First-principles data

| formula | space group | system | method | remark | result |
|---|---|---|---|---|---|
| CsLiSnN2 | P-4m2, #115 | - | GGA-PBEsol | doubtful | hole effective mass (harmonic mean over directions) 1.577 m0 |
| ordered Mg0.5Zn0.5Se0.5Te0.5 | Pmm2, #25 | +1.5% biaxial strain in the (001) plane | PBEsol+U | - | average volume per atom 27.4 A^3/atom |
| TiHf2VO8 | P2 | on the lattice of TiHf2NbO8 | SCAN | - | maximum site-projected spin moment 0.980 μ_B |
| Cu3Au-type Pt3Sn | - | -2.25% biaxial strain in the (110) plane | PW91 | without LO-TO splitting | top zone-centre optical mode 174 1/cm |